Computed values

CH$_3$CH$_2$CH$_3$ adsorbed on (10$\bar{1}$1)-oriented ε-TaN terminated by nitrogen atoms
functional: r2SCAN+rVV10//rev-vdW-DF2
remark: the same calculation in rev-vdW-DF2 missed its lab check on binding energies
harmonic Gibbs free energy of adsorption at 10 Pa and 200 °C: 0.35 eV
harmonic Gibbs free energy of adsorption at 10 Pa and 300 °C: 0.59 eV
harmonic Gibbs free energy of adsorption at 10 Pa and 400 °C: 0.81 eV

SiH3N(C(CH3)(NCH3))(CH3) adsorbed on Ru(10-15)
functional: optB88-vdW//rev-vdW-DF2
remark: the same calculation in rev-vdW-DF2 missed its lab check on binding energies
harmonic Gibbs free energy of adsorption at 10 Pa and 200 °C: -2.78 eV
harmonic Gibbs free energy of adsorption at 10 Pa and 300 °C: -2.43 eV
harmonic Gibbs free energy of adsorption at 10 Pa and 400 °C: -2.09 eV

NbBr$_5$ on the Si-terminated (10$\bar{1}$2) surface of NbSi$_2$
functional: optB88-vdW//rev-vdW-DF2
remark: the same calculation in rev-vdW-DF2 missed its lab check on binding energies; some starts fell apart, so it may be short-lived
harmonic Gibbs free energy of adsorption at 10 Pa and 200 °C: -1.29 eV
harmonic Gibbs free energy of adsorption at 10 Pa and 300 °C: -1.01 eV
harmonic Gibbs free energy of adsorption at 10 Pa and 400 °C: -0.72 eV

HiPr-amd adsorbed on Al/Ni-terminated NiAl(110), HiPr-amd: N,N'-diisopropylacetamidine
functional: optB88-vdW//rev-vdW-DF2
remark: the same calculation in rev-vdW-DF2 missed its lab check on binding energies
harmonic Gibbs free energy of adsorption at 10 Pa and 200 °C: -0.08 eV
harmonic Gibbs free energy of adsorption at 10 Pa and 300 °C: 0.22 eV
harmonic Gibbs free energy of adsorption at 10 Pa and 400 °C: 0.51 eV

adsorbed MoOCl$_3$ on Si-terminated tetragonal MoSi$_2$(112)
functional: r2SCAN+rVV10//rev-vdW-DF2
remark: the same calculation in rev-vdW-DF2 missed its lab check on binding energies; some starts fell apart, so it may be short-lived
harmonic Gibbs free energy of adsorption at 10 Pa and 200 °C: -1.84 eV
harmonic Gibbs free energy of adsorption at 10 Pa and 300 °C: -1.53 eV
harmonic Gibbs free energy of adsorption at 10 Pa and 400 °C: -1.22 eV

adsorbed MoBr$_4$ on Mo(321)
functional: optB88-vdW//rev-vdW-DF2
remark: the same calculation in rev-vdW-DF2 missed its lab check on binding energies
harmonic Gibbs free energy of adsorption at 10 Pa and 200 °C: -5.03 eV
harmonic Gibbs free energy of adsorption at 10 Pa and 300 °C: -4.74 eV
harmonic Gibbs free energy of adsorption at 10 Pa and 400 °C: -4.46 eV

HMe-amd adsorbed on Al-terminated θ-CuAl2(001), HMe-amd: N,N'-dimethylacetamidine
functional: optB88-vdW//rev-vdW-DF2
remark: the same calculation in rev-vdW-DF2 missed its lab check on binding energies
harmonic Gibbs free energy of adsorption at 10 Pa and 200 °C: -0.67 eV
harmonic Gibbs free energy of adsorption at 10 Pa and 300 °C: -0.35 eV
harmonic Gibbs free energy of adsorption at 10 Pa and 400 °C: -0.03 eV

SiI$_3$CH$_2$CHCH$_2$ adsorbate on the Co/Si-terminated CoSi(100) facet
functional: rev-vdW-DF2
remark: this method missed its lab check on binding energies
harmonic Gibbs free energy of adsorption at 10 Pa and 200 °C: -0.82 eV
harmonic Gibbs free energy of adsorption at 10 Pa and 300 °C: -0.49 eV
harmonic Gibbs free energy of adsorption at 10 Pa and 400 °C: -0.17 eV

SiH$_3$CH$_3$ adsorbate on the Si/Ti-terminated Ti$_5$Si$_3$(0001) facet
functional: RPBE//rev-vdW-DF2
remark: the same calculation in rev-vdW-DF2 missed its lab check on binding energies; its magnetic state may differ from rev-vdW-DF2's; the program warned about an electronic state
harmonic Gibbs free energy of adsorption at 10 Pa and 200 °C: -0.40 eV
harmonic Gibbs free energy of adsorption at 10 Pa and 300 °C: -0.14 eV
harmonic Gibbs free energy of adsorption at 10 Pa and 400 °C: 0.12 eV

CH$_3$Cl adsorbed on C54-TiSi$_2$(111) with Si termination
functional: r2SCAN+rVV10//rev-vdW-DF2
remark: the same calculation in rev-vdW-DF2 missed its lab check on binding energies
harmonic Gibbs free energy of adsorption at 10 Pa and 200 °C: 0.75 eV
harmonic Gibbs free energy of adsorption at 10 Pa and 300 °C: 0.97 eV
harmonic Gibbs free energy of adsorption at 10 Pa and 400 °C: 1.18 eV

adsorbed CH$_3$C(CH$_2$)NH$_2$ on Rh(111)
functional: optB88-vdW//rev-vdW-DF2
remark: the same calculation in rev-vdW-DF2 missed its lab check on binding energies
harmonic Gibbs free energy of adsorption at 10 Pa and 200 °C: -0.45 eV
harmonic Gibbs free energy of adsorption at 10 Pa and 300 °C: -0.16 eV
harmonic Gibbs free energy of adsorption at 10 Pa and 400 °C: 0.12 eV

Al(CH3CH(CH2)CH3)2(N(CH3)2) adsorbed on Al/Sc-terminated Al3Sc(111)
functional: rev-vdW-DF2
remark: this method missed its lab check on binding energies
harmonic Gibbs free energy of adsorption at 10 Pa and 200 °C: -0.46 eV
harmonic Gibbs free energy of adsorption at 10 Pa and 300 °C: -0.14 eV
harmonic Gibbs free energy of adsorption at 10 Pa and 400 °C: 0.18 eV

SiH3CH3 adsorbed on Si-terminated ZrSi2(021) (axes c < a < b)
functional: optB88-vdW//rev-vdW-DF2
remark: the same calculation in rev-vdW-DF2 missed its lab check on binding energies
harmonic Gibbs free energy of adsorption at 10 Pa and 200 °C: 0.62 eV
harmonic Gibbs free energy of adsorption at 10 Pa and 300 °C: 0.84 eV
harmonic Gibbs free energy of adsorption at 10 Pa and 400 °C: 1.06 eV

chlorine adatom on the (0001) surface of cobalt
functional: r2SCAN+rVV10//rev-vdW-DF2
remark: the same calculation in rev-vdW-DF2 missed its lab check on binding energies
harmonic Gibbs free energy of adsorption at 10 Pa and 200 °C: -3.01 eV
harmonic Gibbs free energy of adsorption at 10 Pa and 300 °C: -2.81 eV
harmonic Gibbs free energy of adsorption at 10 Pa and 400 °C: -2.60 eV

Al(EtCp)Cl2 adsorbed on Al/Co-terminated CoAl(110)
functional: RPBE//rev-vdW-DF2
remark: the same calculation in rev-vdW-DF2 missed its lab check on binding energies
harmonic Gibbs free energy of adsorption at 10 Pa and 200 °C: 0.35 eV
harmonic Gibbs free energy of adsorption at 10 Pa and 300 °C: 0.67 eV
harmonic Gibbs free energy of adsorption at 10 Pa and 400 °C: 0.97 eV

cyclo-C(CHCH$_3$)CHCHCHCH_ads at the Ni/Si-terminated NiSi(111) surface
functional: optB88-vdW//rev-vdW-DF2
remark: the same calculation in rev-vdW-DF2 missed its lab check on binding energies
harmonic Gibbs free energy of adsorption at 10 Pa and 200 °C: -0.88 eV
harmonic Gibbs free energy of adsorption at 10 Pa and 300 °C: -0.59 eV
harmonic Gibbs free energy of adsorption at 10 Pa and 400 °C: -0.29 eV